DFT results

With PBEsol, we obtain for Hf5TiSi6 [C2] a volume of 16 Å³/atom.
With PBEsol, we obtain for orthorhombic Zr8CrFe2Pt [C222] a volume of 19 Å³/atom.
With r2SCAN, we obtain for orthorhombic Mg2Cd3S3Se2 [Imm2] a volume of 26 Å³/atom.
Calculations on NaBC [P-6m2] with PET-OMAD-S (machine-learned potential) yield a volume of 9 Å³/atom.
With r²SCAN+SOC, we obtain for tetragonal Ti2Pt2In [P4/mbm] a volume of 17 Å³/atom.
With r2SCAN, we obtain for tetragonal Hf2AgAuCu8 [P-4m2] a volume of 14 Å³/atom.
Calculations on tetragonal Ti3Ru2Rh [P4/mmm] with SOGGA yield a volume of 14 Å³/atom.
Calculations on Nb2Co2GaSb [I-42d] with r2SCAN yield a volume of 16 Å³/atom.
Calculations on orthorhombic Ba2AgO4 [Fmmm] with PBEsol yield a volume of 16 Å³/atom.
Calculations on orthorhombic La2YAg6Al6 [Fmmm] with PET-OMat-S (machine-learned potential) yield a volume of 21 Å³/atom.
Calculations on monoclinic VPt2SSe5 [Cm] with rVV10 yield a volume of 21 Å³/atom.
With HSE06, we obtain for hexagonal titanium orthosilicate [P63mc] a volume of 20 Å³/atom.